Simulation summary

## V_O near the m-HfO2(001)/a-SiO2 interface, distance to interface 2 = 0.8 Å, in m-HfO2
HISS results
remark: one site in one model; the defect moves or rebonds away from this site; the same calculation in HSE06 missed its lab check
trap level Et(+2/0) above EV of monoclinic HfO2: 5.01 eV

## C_O near the a-Al2O3/a-InGaZnO4 interface, 0.1 angstroms inside the InGaZnO4 (amorphous) from interface 2
HISS results
remark: one site in one model; a metastable level in HSE06; the glass itself may hold the carrier; the same calculation in HSE06 missed its lab check
ε(+1/0) − E_VBM, a-InGaZnO4: 2.69 eV

## Ga on In's site beside a vacancy of Se in free-standing monolayer InSe
HSE06 results
remark: such values missed their lab check
(2+/+) CTL above the VBM: 0.21 eV
(2+/+) CTL below the CBM: 2.06 eV
CTL (+2/+1) w.r.t. vacuum: -6.23 eV
(+/0) CTL above the VBM: 0.49 eV
(+/0) CTL below the CBM: 1.78 eV
CTL (+1/0) w.r.t. vacuum: -5.95 eV

## m-hafnia, In incorporated on the Hf sublattice complexed with Ti incorporated on the Hf sublattice, charge 0, spin 1/2, about C1 symmetry, nucleus: O with 1 Ti at 1.89 Å and 2 Hf at 2.15 to 2.19 Å, 2.59 Å from the atom with the most spin
HSE06 results
remark: a lower, rearranged state exists
isotropic hyperfine interaction with the oxygen-17 nucleus: -15.1 MHz
A_dip(¹⁷O) (A∥ = A_iso + 2A_dip): -12.9 MHz
¹⁷O quadrupole coupling constant: -2.05 MHz
η: 0.74
N↑ − N↓ in the atom's Voronoi cell: 0.077 electrons
s contribution to the site's PAW-sphere spin magnetisation: 0.002 electrons

## unpassivated Ta(110) surface, reaction Hf(NMe2)4 → Hf(NMe2)3* + NMe2* (dissociative adsorption), A = 1.23 nm² per surface cell
rev-vdW-DF2//r2SCAN+rVV10 results
remark: not checked against measurements
E_ads before reaction (negative = bound): -2.85 eV
reaction energy with the separated reactants as the zero of energy, to the product: -2.36 eV
best-site reaction energy, separated reactants to product (best of the sites found): -3.08 eV

## orthorhombic (Pca2_1) Hf0.5Zr0.5O2(111) ferroelectric capacitor with Ru(0001) electrodes at zero bias, 6 cation planes thick, ordered alloy, hcp Ru strained to fit the film, abrupt single-domain model, polarization counted from cubic fluorite, with V in place of all the outermost cations and 1/2 O added for each outermost cation at its top interface, at the bottom electrode
LDA on r2SCAN+rVV10 geometries results
remark: the same calculation in r2SCAN+rVV10 missed its lab check; sensitive to spin; includes any change in the interface's bonding
change in electron barrier height on polarisation reversal (pointing away from the electrode minus towards it): -0.14 eV

## amorphous ternary oxide containing gallium and zinc in a mole ratio of 5 to 1, O atom (bonded to 3 Ga at 1.84 to 1.88 Å), undefected host, quenched structure no. 7
HSE06 on r2SCAN geometries results
remark: such values missed their lab check; a learned potential made the glass
¹⁷O C_Q: 5.67 MHz

## reaction Cu(hfac)(vtms)(g) + 7/6 [AlH(CH3)2]3(g) → CuAl2(s) + Al(hfac)(CH3)2(g) + 1/2 Al(CH3)3(g) + vtms(g) + 7/2 CH4(g), hfac: hexafluoroacetylacetonate, vtms: vinyltrimethylsilane, SiC5H12
r2SCAN+rVV10//rev-vdW-DF2 results
remark: this method missed its lab check, putting depositions too far uphill
reaction energy (electronic): -3.43 eV
free energy change of the reaction at 200 °C, 1 bar of each gas: -5.54 eV
free energy change of the reaction at 300 °C, 1 bar of each gas: -6.00 eV
free energy change of the reaction at 400 °C, 1 bar of each gas: -6.44 eV

## P21/c monoclinic Hf0.5Zr0.5O2 with cation-site Ta (12.5%) and anion-site N (6.25%), zero external stress, random alloy modelled by one Hf14Zr14Ta4O60N4 SQS
PBEsol results
remark: not checked against measurements
calculated bandgap (counting any defect levels): 3.1 eV

## amorphous InGaZnO4 of low density (5.24 g/cm³), O atom (bonded to 2 In and 1 Zn; 2.94 Å from the defect) at an O vacancy holding two H (charge 0; as two H on metals; the missing O was bonded to 1 In, 1 Ga and 1 Zn; nearest metals Ga at 1.7 Å, Zn at 2.0 Å, In at 2.6 Å, Zn at 3.0 Å and In at 3.6 Å)
r2SCAN results
remark: such values missed their lab check; a learned potential made the glass; includes a lasting rearrangement of the glass; the sign means little, as η is near 1
¹⁷O C_Q: -5.98 MHz
quadrupole asymmetry parameter η: 0.93

## (V_O + N) near the interface of β-Ga2O3(-201) with overlying amorphous Al2O3, β-Ga2O3, d = 1.1 Å from interface 1
HISS results
remark: one site in one model; not checked against measurements
binding energy of N relative to a free N atom (positive if bound), charge state +1 before and after binding: 4.25 eV
binding energy of N relative to a free N atom (positive if bound), charge state 0 before and after binding: 4.79 eV
binding energy (positive if bound) relative to a free N atom (Fermi level at the VBM of β-Ga2O3): 0.72 eV
binding energy (positive if bound) relative to a free N atom (Fermi level at mid-gap of β-Ga2O3): 3.90 eV
binding energy (positive if bound) relative to a free N atom (Fermi level at the CBM of β-Ga2O3): 6.41 eV

## Ru(cymene)(chd) adsorbed on Ru(10-15) precovered with 0.6 cymene per nm², 1.69 nm² cell, chd: 1,3-cyclohexadiene, cymene: p-cymene
r2SCAN+rVV10//rev-vdW-DF2 results
remark: the same calculation in rev-vdW-DF2 missed its lab check on clean surfaces; an adsorbate's ring lies on the surface, and has nearly left its metal; it may split as it lands; the search may have missed a lower arrangement of the layer
Ead (negative = bound): -5.83 eV
adsorption energy difference from the bare surface (positive if weaker): 0.56 eV

## amorphous phase of In-Ga-Zn-O with 4:1:1 cation stoichiometry, O atom (bonded to 3 In; 2.76 Å from the defect) at an O vacancy (charge +2; the missing O was bonded to 4 In; nearest metals In at 2.2 Å, In at 2.4 Å, In at 2.5 Å, In at 2.7 Å and In at 3.6 Å)
r2SCAN results
remark: not checked against measurements; a learned potential made the glass; without the cell's charged background, about 0.2 eV higher per unit of positive charge; with the core hole its sign may differ
initial-state O 1s core-level binding energy shift relative to the O average in the defect-free film: 0.00 eV
change in the atom's initial-state O 1s binding energy on introducing the defect: 0.41 eV

## gaseous RuCl(NH2), name: amidochlororuthenium
binary-encounter-Bethe (BEB) theory on Hartree-Fock orbitals with an ωB97M-V threshold results
remark: not checked against measurements; its ionization threshold is unsure
k_ion (Maxwellian electrons, kBT = 2 eV): 3e-16 m³/s
k_ion (Maxwellian electrons, kBT = 3 eV): 2.4e-15 m³/s

## α-cristobalite SiO2(101) with 4.9 single silanols per nm², N atom (in C4H13N2OSi; bonded to 2 C and Si; one of 2 alike) of the adsorbed product of the step O-SiH(NMe2)2* + H2O2 → O-Si(NMe2)2(OH)* + H2O (earlier: SiH(NMe2)3 binds at O-H and loses NMe2 as HNMe2), coverage 0.61 per nm²
HSE06 ΔSCF on r2SCAN+rVV10 geometries results
remark: its lab check passed, but had no case like this; the product may have lower forms
N 1s binding energy (referenced to the vacuum level of the adsorbate-free surface, calibrated to one measured line): 404.33 eV

## gas-phase dissociative electron attachment e⁻ + Mo(CO)4(py) → Mo(CO)3(py)⁻ + CO, py: pyridine
ωB97M-V//ωB97X-D3(BJ) results
remark: not checked against measurements
0 K thermochemical limit for the reaction: 0.12 eV